According to PBEsol on r2SCAN geometries, Mg diffusion by exchange with a vacancy in iridium monosilicide (Pnma, no. 62) (at a Si lattice site with a paired Si vacancy, cell axes ordered b < a < c) (remark: not checked against measurements) has a solute–vacancy binding energy (positive = attractive) of 0.25 eV.

According to r2SCAN, Rh diffusion by exchange with a vacancy in titanium disilicide (Cmcm, no. 63) (replacing silicon, paired with a silicon vacancy, with a < c < b) (remark: not checked against measurements) has a solute–vacancy binding energy (positive = attractive) of -0.21 eV.

At the RPBE on r2SCAN geometries level, Rh diffusion by exchange with a vacancy in tantalum diboride (P6/mmm, no. 191) (substitutional on the Ta site, paired with V_Ta) (remark: not checked against measurements) shows a solute–vacancy binding energy (positive = attractive) of -0.05 eV.

According to r2SCAN, W migration by the vacancy mechanism in ZrC (Fm-3m) (on Zr's site, paired with a vacancy of Zr) (remark: not checked against measurements) has a solute–vacancy binding energy (positive = attractive) of 0.73 eV.

According to r2SCAN, Os migration by the vacancy mechanism in TaN (P-6m2) (on N's site, paired with a vacancy of N) (remark: not checked against measurements; may not be converged with the cell's size) has a solute–vacancy binding energy (positive = attractive) of 2.60 eV.

At the PBEsol on r2SCAN geometries level, Be diffusion by exchange with a vacancy in OsAl (Pm-3m, no. 221) (substitutional on the Al site, paired with V_Al) (remark: not checked against measurements; in the lowest pair an atom of Os has filled the Al vacancy and left its own site empty) shows a solute–vacancy binding energy (positive = attractive) of 0.02 eV.

At the RPBE on r2SCAN geometries level, Hf diffusion by exchange with a vacancy in cobalt disilicide (Fm-3m, no. 225) (starting from Hf_Co + V_Co, lowest-energy pair with Hf moved to the Si site) (remark: not checked against measurements; a structure wasn't relaxed in its final electronic state; the host rearranges differently round the pair and the lone vacancy) shows a solute–vacancy binding energy (positive = attractive) of 1.23 eV.

At the PBEsol on r2SCAN geometries level, Sb migration by the vacancy mechanism in Nb2N (P-31m) (on Nb's site, paired with a vacancy of Nb) (remark: not checked against measurements; the host rearranges differently round the pair and the lone vacancy) shows a solute–vacancy binding energy (positive = attractive) of 1.37 eV.

According to optB86b-vdW on r2SCAN geometries, Cu diffusion by exchange with a vacancy in niobium disilicide (P6<sub>2</sub>22, no. 180) (substitutional on the Nb site, paired with V_Nb) (remark: not checked against measurements) has a solute–vacancy binding energy (positive = attractive) of 0.12 eV.

At the r2SCAN level, Na diffusion by exchange with a vacancy in Ru<sub>2</sub>Al<sub>3</sub> (I4/mmm, no. 139) (substitutional on the Ru site, paired with V_Ru) (remark: not checked against measurements) shows a solute–vacancy binding energy (positive = attractive) of 0.82 eV.

According to optB86b-vdW on r2SCAN geometries, Be diffusion by exchange with a vacancy in molybdenum monophosphide (P-6m2, no. 187) (substitutional on the Mo site, paired with V_Mo) (remark: not checked against measurements; a structure wasn't relaxed in its final electronic state) has a solute–vacancy binding energy (positive = attractive) of 0.29 eV.

At the RPBE on r2SCAN geometries level, Zr diffusion by exchange with a vacancy in dipalladium silicide (P-62m, no. 189) (substitutional on the Pd site, paired with V_Pd) (remark: not checked against measurements; the whole cell distorts, so it may depend on the cell's size) shows a solute–vacancy binding energy (positive = attractive) of 0.09 eV.

At the optB86b-vdW on r2SCAN geometries level, Al diffusion by exchange with a vacancy in vanadium(III) nitride (P-6m2, no. 187) (from substitutional Al on the N sublattice plus an N vacancy, the most stable pair having Al on an V site) (remark: not checked against measurements; a structure wasn't relaxed in its final electronic state; the host rearranges differently round the pair and the lone vacancy) shows a solute–vacancy binding energy (positive = attractive) of 0.77 eV.

At the PBEsol on r2SCAN geometries level, Cd diffusion by exchange with a vacancy in molybdenum hemicarbide (Pbcn, no. 60) (replacing molybdenum, paired with a molybdenum vacancy, with a < c < b) (remark: not checked against measurements) shows a solute–vacancy binding energy (positive = attractive) of 0.61 eV.

At the PBEsol on r2SCAN geometries level, Hf migration by the vacancy mechanism in PtAl2 (Fm-3m) (on Al's site, paired with a vacancy of Al) (remark: not checked against measurements) shows a solute–vacancy binding energy (positive = attractive) of 0.19 eV.

According to optB86b-vdW on r2SCAN geometries, Ni migration by the vacancy mechanism in NbB2 (P6/mmm) (on Nb's site, paired with a vacancy of Nb) (remark: not checked against measurements) has a solute–vacancy binding energy (positive = attractive) of -0.02 eV.